Computed values

[r2SCAN] Bi2Sb2Te3Se3, sheet (remark: doubtful): CBM depth below vacuum = 4.82 eV
[HSE06] YScCS(11-20) slab in R3m, 3.6 Å film (remark: doubtful: it includes the strain energy of another functional's geometry): surface energy = 1.26 J/m²
[PET-OMAD-S (machine-learned potential)] Ir3B2 in Fdd2, V_Ir[0] (site 1 of 2), 30-atom cell, B-rich: ΔEf = 1.55 eV
[HSE06] HfIn2(010) slab in Cmmm, 6.7 Å film (remark: doubtful): density of states N(E) averaged over approximately EF ± 0.2 eV = 0.420 states/eV per atom
[HSE06] CsAc2F7(100) slab in Cmmm, 11.6 Å film: calculated smallest direct gap = 7.448 eV
[optB88-vdW] Zr2AuAg(110) slab in P4mm, 4.9 Å film: work function φ = 4.37 eV
[r2SCAN] Ru4GeSi3(110) slab in P4/mmm, 6.2 Å film: nearest-neighbor distance averaged over all atoms = 2.474 angstrom, extent of the slab's atomic coordinates along the surface normal = 4.791 angstrom, minimum interatomic distance = 2.444 angstrom
[PBEsol] MoPt2Si3 in Pmc2_1, Mn_Pt (5-fold site), 12.5% Mn: density of states N(E) averaged over approximately EF ± 0.4 eV = 0.284 states/eV per atom, spin polarisation of the electronic states near the Fermi level = -22.88 %, cell spin magnetic moment = 2.195 μ_B, highest spin moment of any atom = 2.065 μ_B
[PBEsol] CsK2CdF5 in Immm, neutral K interstitial, 36-atom cell, from the pure elements: ΔEf = 0.95 eV
[PBEsol] Eu2PBr(11-20) slab in R-3m, 8.4 Å film: magnetization M = 3.50 μ_B/atom
[r2SCAN] fergusonite yttrium orthoniobate in C2/c, Ni_Nb, 1 in 4: substitution energy E_sub = 10.60 eV
[HSE06] Ca3Cu2Zn2P4 in P-3m1: calculated electronic gap between occupied and empty levels = 0.682 eV
[PBEsol+D3(BJ)] KCuH2 in C2/m (remark: doubtful: it includes the strain energy of another functional's geometry): formation enthalpy = -0.16 eV per atom
[HSE06] SrCuO6I in P312, neutral O interstitial, 27-atom cell (remark: doubtful: two programs disagree under PBEsol): calculated largest gap near EF = 2.136 eV, calculated electronic gap between occupied and empty levels = 2.136 eV, cell spin magnetic moment = 6 μ_B, highest spin moment of any atom = 1.101 μ_B
[LDA] Ga2Al2BAs5 in R3m, Sn_Al (site 2 of 2), 1 in 8: calculated largest gap near EF = 0.369 eV, calculated electronic gap between occupied and empty levels = 0.000 eV
[r2SCAN] orthorhombic MgSiN2 in Pna21, Y substituting for Mg, 1 in 8: cell spin magnetic moment = 1 μ_B
[HSE06] Y3Ru2Ge4(010) slab in C2/m, 6.4 Å film (remark: doubtful: it includes the strain energy of another functional's geometry): surface energy = 1.59 J/m²
[r²SCAN+SOC] Pt3CuAl2(110) slab in P4/mmm, 6.0 Å film (remark: doubtful: it includes the strain energy of another functional's geometry): surface energy = 1.74 J/m²
[r2SCAN] Sr2Ir4ZnSn3 in P-4m2: lattice parameter a = 4.430 angstrom, c-axis lattice parameter = 10.91 angstrom
[MEAM (force field)] MnFe3Ni2 in C2/m: bulk modulus = 169 GPa
[r²SCAN+SOC] Ca4Ir in Pm-3m, V_Ir[0], 40-atom cell: density of states N(E) averaged over approximately EF ± 0.4 eV = 0.667 states/eV per atom
[PBEsol+DMFT] ZnVF5 in C2/c: long-time d-shell moment in the paramagnet (maximum over sites) = 1.965 μ_B, largest instantaneous d-shell magnetic moment = 2.082 μ_B
[HSE06] Sr2CoNbO6 in Fm-3m, Rb substituting for Sr, 1 in 8: highest spin moment of any atom = 2.016 μ_B
[PBEsol] Fe9Ge in C2/m: magnetization M = 1.90 μ_B/atom
[HSE06] MgSc2SnO6 in R3, Zn substituting for Mg, 1 in 4: calculated largest gap near EF = 5.385 eV, calculated electronic gap between occupied and empty levels = 5.385 eV
[PBEsol] ZrAgAl(11-20) slab in P6_3/mmc, 6.8 Å film: work function φ = 4.55 eV
[r2SCAN] KNaRu2O6 in C2/c (remark: not the ground state; doubtful): CBM effective mass = 4.40 m₀
[HISS+SOC] KAuCl2 in C2/m, (100) surface, 12.2 Å film: VBM depth below vacuum = 7.47 eV
[rev-vdW-DF2] Pt3SeS5 in Cm, atomically thin sheet, 1 layer (remark: doubtful): CBM effective mass = 0.37 m₀
[HSE06] NaHgBiF6 in P3, F_i[0], 27-atom cell: maximum displacement of a host atom from its unrelaxed position = 1.234 angstrom
[HSE06] ScV2B6(10-10) slab in P6/mmm, 4.5 Å film: density of states N(E) averaged over approximately EF ± 0.2 eV = 0.359 states/eV per atom
[HSE06] TiO (titanium(II) oxide) in Pm: density of states N(E) averaged over approximately EF ± 0.4 eV = 0.106 states/eV per atom